{"formula": "wurtzite aluminum nitride", "case": "nickel in an interstitial position, q = +1, spin S = 1/2", "xc": "DFT (PBEsol)", "nearest-neighbor Ni–N distance (2 N atoms) [angstrom]": 1.93, "distance between Ni and its 3rd closest N neighbor [angstrom]": 1.96, "d(Ni–Al) to the closest Al atom [angstrom]": 2.24, "nickel–aluminum separation for the 2nd to 3rd closest neighbouring aluminum atoms [angstrom]": 2.32, "nickel–aluminum separation for the 4th to 5th closest neighbouring aluminum atoms [angstrom]": 2.32, "Ni–Al distance (6th nearest Al atom) [angstrom]": 2.37}